Crystal; System; Method; Remark; C_Q(¹⁷O) [MHz]
amorphous InGaZnO4; "O atom (bonded to 3 In; 3.43 Å from the defect) at an O vacancy holding two H (charge +2; as one H on metal and a hydroxyl; the missing O was bonded to 1 In, 1 Ga and 1 Zn; nearest metals Zn at 1.9 Å, Ga at 2.0 Å, In at 2.5 Å, Ga at 2.7 Å and Ga at 3.1 Å)"; LAK on r²SCAN geometries; "such values missed their lab check; a learned potential made the glass"; 4.39